compound  symmetry  system  theory  remark  result
LaBiO2Se  P2_1/m, monoclinic  +1.5% strain applied along the [001] axis  DFT-PBEsol  -  E(ε) − E(0) 1.528 meV/atom; axial stress under uniaxial loading (tensile positive) 1.579 GPa
Pb5Se4Te  R-3m  at 6 GPa  DFT-r2SCAN  without LO-TO splitting  highest phonon wavenumber at q = 0 (without LO–TO splitting) 166 cm^-1
BeSe2  C2/m, monoclinic  -  SevenNet-0 (machine-learned potential)  -  formation enthalpy -0.28 eV atom⁻¹
Sr2HfSe4  Pbam, orthorhombic  -  r2SCAN+D3(BJ)  -  electron effective mass m* 0.54 m₀
Au2ZnSiSe2S2  C2, monoclinic  using the Ag2ZnSiSe2S2 cell parameters  DFT-HSE06  doubtful: this method may have relaxed the cell to another structure than the given one  calculated E_gap 1.96 eV
CsIn2ClBr2  I4/mmm, tetragonal  -  DFT-PBEsol  -  calculated smallest direct gap 1.782 eV
InAlPAs  P3m1, trigonal  -  DFT-PBEsol  -  elastic stiffness constant C33 140.8 GPa; elastic stiffness constant C44 27.67 GPa; Poisson's ratio (Hill) 0.288; empirical Vickers hardness estimate 5.170 GPa; polycrystalline longitudinal elastic wave velocity vl 5.191 km/s; isotropic aggregate VS 2.833 km/s
In6PAs4Sb  P3m1, trigonal  -  DFT-HSE06  doubtful: it includes the strain energy of another functional's geometry  formation enthalpy -0.31 eV atom⁻¹